Computed values

DFT (PBEsol) run on monoclinic Zn₃CdSe₂Te₂ [#6] finished: formation enthalpy = -0.50 eV per atom
HSE06 hybrid DFT run on monoclinic ScSbSe₃ [#11] (remark: doubtful: it includes the strain energy of another functional's geometry) finished: formation enthalpy = -1.07 eV per atom
r2SCAN meta-GGA run on monoclinic Zn₂Cd₂S₃Se [#6] finished: formation enthalpy = -0.87 eV per atom
TPSS run on tetragonal Ru₄Ca₂Sr₂Si₃Ge [#107] (remark: doubtful: it includes the strain energy of another functional's geometry) finished: formation enthalpy = -0.57 eV per atom